Calculated properties

Compound; Symmetry; Case; Method; Result; experiment
4H-SnSe2; P63mc; sheet, 1 layer; r2SCAN+D3(BJ); electron affinity 5.24 eV; SnSe2 (P-3m1): electron affinity = 5.18 eV (n-type)
tetragonal SrCu2Sb2; P4/nmm; neutral Sb vacancy (5-fold site), 30-atom cell, from the pure elements; DFT-PBE; formation energy 2.44 eV; -